SnCeLi2S4 (P2/m) was studied in r2SCAN, where its electronic DOS at the Fermi energy equals 0.76 per eV per atom.
PtNi2 (Cmcm) was studied in r2SCAN, where its N(EF) with SOC equals 1.14 per eV per atom and its cohesion energy calculated with SO coupling equals 4.85 eV/atom.
Within r2SCAN, Ag6CaGe2 (P4/mmm) is found to have an elastic constant C11 of 117 GPa, an elastic constant C12 of 47.7 GPa, an elastic constant C13 of 77.3 GPa, an elastic constant C33 of 108 GPa, an elastic constant C44 of 34.6 GPa and an elastic constant C66 of 21.6 GPa.
Within r2SCAN+U, MnVF5·2H2O (Imma) is found to have a net spin moment of 0.00 Bohr magnetons per atom.
C24H32FeN8O4 (P-1) was studied in r2SCAN+rVV10 shifted to the HSE06 gap, where its photon energy at which the direct absorption coefficient reaches 1 μm⁻¹ equals 3.70 eV, its calculated optical absorption onset relative to Eg equals 0.48 eV, its photon energy at which the direct absorption coefficient reaches 10 μm⁻¹ equals 3.73 eV, its direct absorption coefficient at 589 nm equals 0.00 per μm and its theoretical maximum power conversion efficiency of a 0.5 μm thick solar cell from direct absorption equals 0.5 %.
Sr2Ag5In5 (Pmmm) was studied in r2SCAN, where its ρλ figure of merit along the worst transport axis equals 20.4 ×10⁻¹⁶ Ω m².
Within r2SCAN, Zr7Zn (Fm-3m) is found to have a ΔHf of 0.06 eV/atom.
Within r2SCAN, Al3IrMg2 (R-3m) is found to have an absolute value of the nuclear quadrupole coupling constant of aluminum of 10.4 MHz and a highest ν_NQR(Al) of 2.86 MHz.
Within r2SCAN+SOC, NaY(SeO3)2 (Pna21) is found to have a SOC-induced valence-band spin splitting of 0.00 meV and a conduction band spin-splitting energy of 20 meV.
Np2O2BrCl (P4mm) was studied in r2SCAN, where its conduction-band density-of-states effective mass equals 0.86 m_e, its effective density of states at the conduction band edge at 300 K equals 2e+19 cm⁻³, its energy offset of the next same-spin conduction band equals 0.35 eV, its spin splitting between the conduction band edges equals 0.34 eV, its effective hole mass equals 6.4 m_e and its density-of-states mass md* for holes equals 7.2 m_e.
Ga2PdNi (P21) was studied in r2SCAN, where its B0 equals 155 GPa.
C16H19IO3S (P-1) was studied in r2SCAN+rVV10 shifted to the HSE06 gap, where its index of refraction at 589 nm along a principal axis tilted 36° from b equals 1.63, its refractive index at 589 nm for light polarized at 51° to a equals 1.84 and its index of refraction at 589 nm for light polarized 37° from the c-axis equals 1.97.
DySmBr3 (C2/m) was studied in HSE06 (remark: 4f levels left out), where its calculated minimum direct energy gap equals 1.23 eV.
AgScLa4 (P4/mmm) was studied in r2SCAN, where its electronic DOS at the Fermi energy equals 0.93 per eV per atom.
VCo2S3 (P21/m) was studied in r2SCAN+rVV10, where its pressure coefficient of the band gap dE_g/dP equals -53.0 meV/GPa, its calculated volume deformation potential of the band gap aV equals 1.59 eV, its calculated slope of the minimum direct gap vs. ln(V/V0) equals 1.57 eV, its logarithmic volume derivative of the magnetic moment equals 0.55 and its B equals 30.1 GPa.
Within r2SCAN, BaPtIn2 (Cmcm) is found to have a bandgap calculated with spin–orbit coupling (SOC) of 0.00 eV.
Zn13Al3 (Amm2) was studied in r2SCAN (remark: metallic, and in good metals electrons carry most of the heat), where its ratio of bulk modulus to shear modulus equals 6.80, its compressional wave velocity equals 3.90 km/s, its speed of sound (transverse waves) equals 1.37 km/s, its mean sound velocity vm equals 1.56 km/s, its Debye temperature θD equals 189 K and its minimum phonon thermal conductivity equals 0.61 W/m·K.
BiYbSr2Na3As2 (Amm2) was studied in r2SCAN+rVV10, where its volume equals 27.4 Å^3/atom.
Within r2SCAN, ZrTi2Ga4 (I4/mmm) is found to have a reflectance (λ = 450 nm) of 46 %, a reflectance (λ = 550 nm) of 45 %, a reflectance (λ = 633 nm) of 50 % and a reflectance (λ = 650 nm) of 50 %.
Ba2SrZn6 (P6/mmm) was studied in r2SCAN, where its B0 equals 34 GPa.
NaV3O14S2 (R32) was studied in r2SCAN, where its ΔE_hull equals 43 meV per atom, its cohesive energy per atom equals 5.04 eV/atom and its calculated density equals 3.14 g cm⁻³.
Within r2SCAN, Al16Pd7Sc6 (Fm-3m) is found to have an average Bader volume of Sc of 13.2 Å^3, an average Bader volume of Pd of 31.1 Å^3 and an average Bader volume of Al of 11.3 Å^3.
Rh3LaBAs (Cmcm) was studied in r2SCAN, where its average Bader volume of La equals 20.9 Å^3, its average Bader volume of Rh equals 18.6 Å^3, its average Bader volume of B equals 7.2 Å^3 and its average Bader volume of As equals 17.8 Å^3.
Nb3SeBr6Cl (P3m1) was studied in r2SCAN+rVV10, where its average net Bader charge per Nb atom equals 1.51 e, its average net Bader charge per Se atom equals -0.69 e, its average net Bader charge per Br atom equals -0.53 e and its average net Bader charge per Cl atom equals -0.68 e.
PbKHF6 (P1) was studied in r2SCAN shifted to the HSE06 gap, where its index of refraction at 589 nm for light polarized 31° from the c-axis equals 1.46, its refractive index at 589 nm for light polarized at 59° to a equals 1.49 and its index of refraction at 589 nm along a principal axis tilted 43° from b equals 1.54.
Within r2SCAN+rVV10, Ge2Te2S (Cmc21) is found to have a Drude plasma energy ħΩ_p of 3.04 eV, an rms band velocity at the Fermi level of 4.89 ×10⁵ m/s, a product of electrical resistivity ρ and carrier mean free path λ of 28.5 ×10⁻¹⁶ Ω m², a min. plasma freq. of 1.84 eV, a plasma frequency along the direction where it is highest of 3.77 eV and a resistivity–mean free path product along the best axis of 18.3 ×10⁻¹⁶ Ω m².
Within r2SCAN, Ta4MoAs4 (I4/m) is found to have a volume of 18.2 Å^3/atom.
Rh7Fe9 (Pm-3m) was studied in r2SCAN, where its interband part of Im ε(ω) at a photon energy of 0.5 eV equals 18, its interband part of Im ε(ω) at a photon energy of 0.75 eV equals 26, its interband part of Im ε(ω) at a photon energy of 1 eV equals 46, its interband part of Im ε(ω) at a photon energy of 1.25 eV equals 28, its interband part of Im ε(ω) at a photon energy of 1.5 eV equals 22 and its interband part of Im ε(ω) at a photon energy of 2 eV equals 26.
Within r2SCAN, TcEu3O6 (R-3) is found to have a saturation magnetization of 1.72 T and a spin polarization at the Fermi level of 100 %.
Within r2SCAN, AuCo8Zr3 (P3m1) is found to have a net spin moment of 0.86 Bohr magnetons per atom.
Bi2Zr8S (C2/m) was studied in r2SCAN, where its elastic constant C11 equals 172 GPa, its elastic constant C12 equals 66.7 GPa, its elastic constant C13 equals 68.7 GPa, its elastic constant C22 equals 160 GPa, its elastic constant C23 equals 97.6 GPa and its elastic constant C33 equals 149 GPa.
BiPd2Zr (P4/mmm) was studied in r2SCAN, where its electronic DOS at the Fermi energy equals 0.34 per eV per atom.